| crystal | symmetry | functional | me* [m_e] |
|---|---|---|---|
| LiBiTi2O6 | R3 | r2SCAN meta-GGA | 3.10 |
| K3HgNi2F9 | P-3m1 | r²SCAN+U | 0.74 |